DFT results

Ba4HfBi4 (space group P-43n) was studied in r2SCAN+rVV10, where its incompressibility equals 31 GPa. Within Boltzmann equation in PET-MAD, on a structure that the potential relaxed and DFT didn't, ZnBe₂Te₃ (space group P3m1, No. 156) (temperature: 300) is found to have a MLIP-BTE fraction of phonon thermal conductivity arising from intermode tunneling at 300 K of 0.72 %, a MLIP-BTE ratio of four-phonon to total scattering for heat-conducting modes at T = 300 K of 11.8 %, a thermal-conductivity-weighted median phonon mean free path at 300 K from the BTE with a machine-learning interatomic potential of 249.8 nm, a lattice contribution to the a-axis thermal conductivity at 300 K (MLFF + BTE) of 25.04 W/m·K, a κ_lat along the b axis at 300 K from the phonon Boltzmann equation with a machine-learned potential of 25.04 W/m·K and a phonon thermal conductivity along the c axis at 300 K from the BTE with an ML potential of 16.35 W/m·K. Within r²SCAN, MgZr(BO₃)₂ (space group R3̄, No. 148) is found to have a calculated min. direct gap of 4.92 eV. TlAlSe₂ (space group I4/mcm, No. 140) (carriers: both) was studied in HSE06, where its HSE06 electron effective mass along the lightest direction equals 0.17 mₑ, its largest principal electron effective mass (HSE06) equals 0.43 mₑ, its HSE06 electron DOS mass equals 0.30 mₑ, its assured HSE06 electron DOS effective mass equals 0.30 mₑ, its Nv*K* (electrons, HSE06) equals 1.1 and its assured Fermi surface complexity factor for electrons from HSE06 equals 1.1. Within r2SCAN+U, the (022̄1) Na₂MgMnF₆ surface (space group R3, No. 146) is found to have a surface energy γ of 0.7 J m⁻². Within HSE06+D3, In₂GeS (space group I4̄2d, No. 122) is found to have a net spin moment of 0.0 μB per atom. Within r²SCAN, Hf2HgC (space group R-3m) is found to have an incompressibility of 144 GPa. Na₂Cd₃GeTe₃Se₃ (space group P1, No. 1) was studied in r²SCAN, where its calculated density equals 4.96 g/cm^3, its energy relative to the most stable decomposition products equals 64 meV per atom and its E_coh equals 2.65 eV/atom. LiAl₃H (space group P4/nmm, No. 129) was studied in r²SCAN, where its formation energy equals -0.1 eV/atom. MgBeSiO4 (space group Pnma) (temperature: 300) was studied in HSE06, where its highest principal lattice thermal conductivity at 300 K from the Peierls–Boltzmann equation with the HSE06 hybrid functional equals 29.73 W/m·K, its average isotopically pure lattice thermal conductivity at 300 K (BTE, HSE06) equals 24.69 W/m·K, its fractional four-phonon scattering rate Γ4/Γ_tot of heat-carrying phonons at 300 K from the HSE06 Boltzmann transport equation (BTE) equals 2.0 %, its phonon mean-free-path at a normalised accumulated thermal conductivity of 0.5 at 300 K (Peierls–Boltzmann equation, HSE06) equals 53.8 nm, its lattice thermal conductivity κa at 300 K (Boltzmann transport, HSE06 hybrid functional) equals 15.69 W/m·K and its b-axis lattice thermal conductivity at 300 K (HSE06, phonon BTE) equals 29.73 W/m·K. Within r²SCAN, the (100) surface of AgInGaAsS2 (space group Imm2) is found to have a surface energy γ of 0.4 J m⁻². Li₂Ti₃Sb₃ (space group P6₃/mcm, No. 193) was studied in r²SCAN, where its current spin polarization (I_maj − I_min)/(I_maj + I_min) equals 0.00 %, its lowest Drude plasma frequency in any crystal direction equals 0.71 eV, its ħω_p (largest principal component) equals 0.98 eV, its ρ0λ equals 81.2 10⁻¹⁶ Ω m², its product of bulk resistivity and mean free path along the most favourable axis equals 73.6 10⁻¹⁶ Ω m² and its resistivity–mean free path product along the least favorable axis equals 102.4 10⁻¹⁶ Ω m².